crystal & case & theory & remark & forward barrier E$_a$,fwd, referenced to the adsorbed reactant [eV] & change in apparent activation energy relative to the clean surface, both measured from the gas phase [eV] \\
\hline
SiH$_3$N(CH$_3$)$_2$* scission to SiH$_2$N(CH$_3$)$_2$* + H* on Si-terminated PtSi (011) (axis convention b < a < c) precovered by 5.1 F nm⁻² & 1.58 nm² cell & optB88-vdW//rev-vdW-DF2 & the same calculation in rev-vdW-DF2 missed its lab check on clean surfaces' barriers; the surface itself rearranges; the layer rearranges into a higher form than its reference, and a lower one may exist; DFT didn't follow the whole path & 0.43 & 0.65 \\